DFT results

formula	method	remark	exchange rate per path with a surface atom at 25 °C [s⁻¹]	exchange rate per path with a surface atom at 100 °C [s⁻¹]	exchange rate per path with a surface atom at 250 °C [s⁻¹]	exchange rate per path with a surface atom at 400 °C [s⁻¹]
single Cu adatom on one layer of pseudomorphic Ru on W(110)	transition-state theory on r2SCAN+rVV10 with PBEsol's prefactor	not checked against measurements; the search for paths was incomplete; a lower route may have been missed; the slab's magnetism may be an artefact; the clean slab's structure differs between functionals; the added element's arrangement is assumed; the prefactor is assumed, and may be tenfold off	8.9e-05	0.20	1300	170000
a single Mn adatom on Ag(100)	transition-state theory on RPBE with r2SCAN+rVV10's prefactor	the same calculation in r2SCAN+rVV10 missed its lab check on barriers; the prefactor is assumed, and may be tenfold off	7.8e+06	1.1e+08	2e+09	1.1e+10
a single Ru adatom on Cu(100) with Co in a quarter of its top layer	transition-state theory on PBEsol	not checked against measurements; a lower route may have been missed; the added element's arrangement is assumed; the prefactor is assumed, and may be tenfold off	360	38000	7.7e+06	1.5e+08